Simulation summary

- Cr₂OSe (#115), spins ferromagnetic: GGA-PBE (remark: doubtful: it includes the strain energy of another functional's geometry) ΔH_f -0.64 eV atom⁻¹
- In₃GaTe₂S₂ (#156), -0.75% biaxial strain in the (0001) plane: r2SCAN+D3(BJ) out-of-plane strain ε_⊥ for the (0001) orientation 0.467 %
- ordered Ga₀.₈Al₀.₂P (#82): GGA-PBEsol hole effective mass (harmonic mean over directions) 0.236 m₀
- TiCSi₂O₈ (#5): GGA-PBE ρ_calc 2.630 g/cm^3, avg. NN distance r_NN 1.548 angstrom, unit-cell edge length a 6.733 angstrom, b-axis lattice constant 6.683 angstrom, unit-cell parameter c 6.849 angstrom, β angle of the conventional unit cell 90.36 deg
- NiCu (#221): LDA mean atomic volume 10.5 Å3/atom
- Sn₂N₂S (#194): GGA-PBEsol lowest q = 0 optical phonon frequency ν_opt (minus sign if imaginary) -36.92 cm⁻¹
- trigonal tellurium (#154), -2.25% biaxial strain in the (0001) plane: PET-OMat-S+D3(BJ) (machine-learned potential) E(ε) − E(0) 0.827 meV atom⁻¹, ⟨σ_∥⟩ (tension positive) -0.202 GPa
- LiScSTe (Pmm2): GGA-PBEsol mean atomic volume 21.7 Å3/atom
- WMoIrCoCu4 (Amm2), +0.5% biaxial strain in the (001) plane: GGA-PBEsol N(E) within ~0.2 eV of E_F 0.955 states/eV per atom, E(ε) − E(0) 0.621 meV atom⁻¹, ⟨σ_∥⟩ (tension positive) 1.592 GPa
- hexagonal GeSb4Te7 (P-3m1): r2SCAN+rVV10 (remark: without LO-TO splitting) highest-frequency Γ mode without LO–TO splitting 175 cm⁻¹
- Cd5STe4 (R3m): GGA-PBE (remark: doubtful: it includes the strain energy of another functional's geometry) ΔH_f -0.45 eV atom⁻¹
- ordered Ta₀.₅Nb₀.₅Ru₃ (#123), +1.5% uniaxial strain along [100], other dimensions held: GGA-PBEsol N(E) within ~0.2 eV of E_F 1.160 states/eV per atom, σ (uniaxial, tension positive) 6.199 GPa
- TiSnS₄ (#8), -3% biaxial strain in the (100) plane: r2SCAN+D3(BJ) unit-cell edge length a 24.51 angstrom, b-axis lattice constant 3.425 angstrom, unit-cell parameter c 6.042 angstrom, ρ_calc 3.982 g/cm^3, avg. NN distance r_NN 2.443 angstrom, shortest S–neighbor distance in the first coordination shell 2.409 angstrom
- double perovskite BYNO: GGA-PBEsol (remark: doubtful) hole effective mass (harmonic mean over directions) 1.394 m₀
- Laves phase CsBi₂ (#227): rSCAN (remark: doubtful: it includes the strain energy of another functional's geometry) ΔH_f -0.32 eV atom⁻¹
- hexagonal diamond silicon: GGA-PBE Debye temperature (elastic) 623.9 K [expt.: Si (diamond, Fd-3m): Debye temperature 658 K]
- PdAl₂Si₂ (#164): PET-OMAD-S (machine-learned potential) mean atomic volume 16.8 Å3/atom
- Co₃Ni₂Ge₂Si₃ (#65): GGA-PBE calculated E_gap 0.00 eV
- Sr₂MgReS₆ (#225): MACE-MPA-0 (machine-learned potential) (remark: without LO-TO splitting) highest-frequency Γ mode without LO–TO splitting 418 cm⁻¹
- wurtzite indium antimonide: LDA (remark: doubtful) C44 17.50 GPa, ν_H 0.303, H_V (empirical estimate) 3.179 GPa, longitudinal sound velocity v_l (polycrystalline) 3.577 km s⁻¹, polycrystalline transverse sound velocity 1.902 km s⁻¹, Debye temperature (elastic) 195.8 K [expt.: InSb (F-43m): longitudinal speed of sound 3.7 km/s, transverse speed of sound 1.91 km/s (293 K); InSb (sphalerite, F-43m): Poisson's ratio 0.27, Vickers hardness 2.2 GPa (50 g load); InSb (zincblende, F-43m): Debye temperature 203 K (300 K)]
- ordered HfS₀.₅Se₁.₅ (#164), +1% biaxial strain in the (0001) plane: CHGNet 0.3.0+D3(BJ) (machine-learned potential) E(ε) − E(0) 0.795 meV atom⁻¹, ⟨σ_∥⟩ (tension positive) 0.569 GPa
- Ge₂Bi₂Te₅ (#160), -1% uniaxial strain along [1-100]: LDA mean atomic volume 30.1 Å3/atom
- polydymite (trinickel tetrasulfide): r²SCAN N(E) within ~0.4 eV of E_F 0.530 states/eV per atom
- GeBi₂Sb₂S₇ (#156): HSEsol calculated E_gap 0.92 eV